compound	space group	system	method	remark	electron affinity [eV]	measured
Ca1 Cl2	R-3m, rhombohedral	two-dimensional (2D) nanosheet, 1 layer	LDA	-	2.64	-
rhombohedral Bi (11-20) surface	R-3m, rhombohedral	6.9 Å film	LDA	-	4.54	-
ordered CdSe0.2Te0.8 (010) surface	R3m, rhombohedral	9.1 Å film	r²SCAN	-	3.75	-
Sb2 Se1 Te2	R3m, rhombohedral	two-dimensional (2D) nanosheet, 1 layer	r²SCAN+D3(BJ)	doubtful	4.60	-
I2 Mg1	-	neutral Mg monovacancy (V(Mg)) in a sheet, 36-atom cell	HSE	-	6.71	-
rock-salt PbTe (110) surface	-	9.2 Å film	HSE	-	3.70	PbTe (Fm-3m): electron affinity 4.6 eV
Cl1 In1	-	thin (001)-oriented layer, about 9 Å thick, with Au for the outermost In	GGA-PBE	-	3.84	-
B1 P1 S4 (100) surface	I-4, tetragonal	7.9 Å film	GGA-PBEsol	-	3.53	-
Au1 Cu1 I2 (11-20) surface	P3m1, trigonal	6.7 Å film	GGA-PBE	-	3.52	-
Se1 Te1 W1	R3m, rhombohedral	two-dimensional (2D) nanosheet, 2 layers	LDA	doubtful	3.32	-
Br1 In2 P1 (100) surface	Pmn21, orthorhombic	8.3 Å film	PBEsol+D3(BJ)	-	4.44	-
GaAlO3	R3c	(11-20) surface, 9.8 Å film	PW91	-	4.82	-
wurtzite AlSb	P63mc	(11-20) surface, 8.7 Å film	RPBE	-	3.66	AlSb (zincblende, F-43m): electron affinity 3.65 eV
ordered In0.5Ga0.5Se	P3m1, trigonal	two-dimensional (2D) nanosheet, 3 layers	r²SCAN+D3(BJ)	doubtful	4.33	-
Al1 O3 Sc1 (11-20) surface	R3c, rhombohedral	5.1 Å film	RPBE	-	2.54	-
ordered Sn0.5Ge0.5 (001) surface	Pmma, orthorhombic	6.2 Å film, hydrogen-capped	GGA-PBE	-	4.21	-